Computed values

When O_i near the SiO2/4H-SiC interface, polar (0001) and (000-1) faces (depth 4.9 Å into 4H-SiC measured from interface 2, the (000-1) C face of 4H-SiC facing SiO2, 1 C and 2 Si bonding partners at charge +2, 3 Si at charge -2) is calculated with hybrid DFT (HSE06) (remark: one site in one model; this method missed its lab check; includes rebonding), the E_opt(+1 → 0) above EV of 4H-SiC is 2.07 eV, the Franck-Condon relaxation energy in charge state 0 after the vertical transition from +1 is 1.93 eV and the ΔQ = (Σ mi ΔR_i²)^½ between charge states +1 and 0 is 9.8 amu^½ Å.